First-principles data

HSE06 predicts that a gallium monovacancy in beta-gallium oxide (on Ga bonded to 4 O at 1.84 Å on average, magnetization 2 μB per cell at charge -1 and 1 μB per cell at charge -2, not the lowest-energy form at charge -1) (remark: one charge is never the lowest (negative U); the carrier changes its orbital on the way; from an extrapolated curve; such barriers missed their lab check, and real ones can be far lower) has a classical electron trapping barrier from configuration-coordinate potential energy curves, defect charge -1 before capture of 0.30 eV.

HSE06 (relaxed in HSE06) gives an interstitial O₂ molecule in 2:1:1 amorphous In-Ga-Zn oxide (ratio In:Ga:Zn) (averaged over void-adjacent sites) (remark: a learned potential made the glass; not checked against measurements, and a related check on crystals missed) an effective U of the defect of 0.13 eV.

PBE0-D3(BJ)//ωB97X-D3(BJ) predicts that the gas-phase reaction MoO2Br2 + Si(OCH3)(OSiH3)3 → MoO2(CH3O)Br + SiBr(OSiH3)3 (second reactant: a molecular model of a methoxy group; surface modeled: silica) (remark: not checked against measurements) has a heat of reaction ΔH at 298 K of 30.9 kJ/mol.

HISS + transition-state theory with r²SCAN prefactors predicts that the H₂ interstitial in amorphous InGaZnO₄ (averaged over void-adjacent sites) (remark: a learned potential made the glass; not checked against measurements) has a log10 of the lowest-barrier hop's rate per second, charge 0, H₂ moving to another site, at 100 °C of -1.0, a log10 of the lowest-barrier hop's rate per second, charge 0, H₂ moving to another site, at 250 °C of 2.9 and a log10 of the lowest-barrier hop's rate per second, charge 0, H₂ moving to another site, at 400 °C of 5.0.

r2SCAN gives an O atom (bonded to 1 In, 1 Ga and 1 Zn at 1.79 to 2.11 Å) in amorphous indium gallium zinc oxide with an atomic ratio of In:Ga:Zn = 1:2:1 (no defects, quench #4) (remark: such values missed their lab check; a learned potential made the glass) a ¹⁷O quadrupolar coupling constant C_Q of 4.81 MHz and an EFG tensor asymmetry of 0.47.

r²SCAN-D4//ωB97X-D3(BJ) gives H atom loss from gaseous GeH(SiH₃) to form Ge(SiH₃) (remark: not checked against measurements) a dissociation energy at 0 K of 2.82 eV.

r²SCAN on rescaled PBEsol geometries gives a free-standing 2.99 nm thick (110) film of CoAl (Pm-3m) (15 atomic layers) (remark: not checked against measurements) a per-atom excess energy E_exc vs. bulk (0 K) of 0.114 eV atom⁻¹ and an excess energy per unit nominal surface area at 0 K of 2.43 J/m2.

rev-vdW-DF2 predicts that an ordered monolayer of the thiol C18H38S (R-SH → RS* + ½ H2, R = octadecyl) on bare TiN(100) (4.48 molecules per nm², 2 per cell) (remark: this kind of calculation missed its lab check; such changes were mostly too negative) has a Φ_coated − Φ_uncoated of 0.87 eV.

r²SCAN + T-matrix and Boltzmann transport predicts that a ruthenium-on-silicon substitution in 4H-silicon carbide (4H, hex. Si lattice site, uncharged, 1E+20 defects/cc) (remark: this method missed its lab check) has a mean defect scattering rate of 2 THz phonons of 0.85 ns⁻¹, a mean defect scattering rate of 3 THz phonons of 9.6 ns⁻¹, a mean defect scattering rate of 4 THz phonons of 230 ns⁻¹, a mean defect scattering rate of 6 THz phonons of 100 ns⁻¹, a mean defect scattering rate of 8 THz phonons of 65 ns⁻¹ and a mean defect scattering rate of 12 THz phonons of 77 ns⁻¹.

rev-vdW-DF2 predicts that CHOH on Ru(0001) with preadsorbed ethylbenzene (1.3 molecules/nm²) (1.59 nm² cell, PhEt: ethylbenzene) (remark: this method missed its lab check on clean surfaces; an adsorbed state may be short-lived; the clean surface's cell may differ in width) has a shift in adsorption energy vs. the clean surface (positive if weaker) of 0.25 eV.

r²SCAN on PBEsol geometries gives sulfur atoms randomly occupying carbon lattice sites in tungsten carbide (P6̄m2) (defect-to-lattice-site ratio 11.8:100, corresponding to 24% of the carbon positions) a N(E_F) of 0.28 states/(eV atom).

r²SCAN+rVV10//rev-vdW-DF2 gives Mo(CO)₂ on N-precovered Mo(110) (10.7 N/nm²) (in-plane cell area 1.12 nm²) (remark: the same calculation in rev-vdW-DF2 missed its lab check on clean surfaces; the surface itself rearranges; the layer has a lower arrangement that the search missed) a ΔE_f [Mo(s), CH₄(g), H₂O(g), H₂(g) reference] of 3.76 eV and a shift in adsorption energy vs. the clean surface (positive if weaker) of 1.49 eV.

ωB97X-D3(BJ) predicts that the gas-phase oxidative addition Ir(acac)(CO)2 + CH3OH → IrH(CH3O)(acac)(CO)2 (acac: acetylacetonate) has a product O-H distance for the bond that was broken of 2.59 Å, a Mayer bond order of the broken O-H bond in the product of 0.00, a new Ir–O bond length in the product of 1.99 Å, a Mayer bond order of the new Ir-O bond in the product of 0.68, a new Ir–H bond length in the product of 1.57 Å and a Mayer bond order of the new Ir-H bond in the product of 0.88.

RPBE//rev-vdW-DF2 gives Rh(CH2CHCH2)3 adsorbed on Rh(111) precovered with 3.2 CH2CHCH2 per nm² (1.57 nm² cell) (remark: the same calculation in rev-vdW-DF2 missed its lab check on clean surfaces) a chemisorption or physisorption energy (negative if bound) of 0.25 eV.

PBEsol gives Bi₂Rh (P1̄) (structure optimized with r2SCAN, axes chosen so that c > b > a) (remark: without dispersion, so weakly bound layers or chains may lie too far apart) a resistivity-mean free path product ρλ in the constant-λ approximation (from the orientationally averaged conductivity) of 67.1 ×10⁻¹⁶ Ω m².

r²SCAN+rVV10 gives the reaction GeH4(g) → GeH3* + H* (dissociative adsorption) at the two atoms of one dimer (bare Si and bare Si) on clean Si(001)-2×1 with a single P atom immediately beneath the site (A = 2.36 nm² per surface cell) a R(Ge-Si) in the transition-state geometry, new bond of 3.04 Å, a R(H-Si) in the transition-state geometry, new bond of 1.59 Å, a d(Ge–H) at the TS (bond cleaved) of 1.84 Å and a lower-bound estimate of the transition structure's imaginary frequency of 265 cm⁻¹.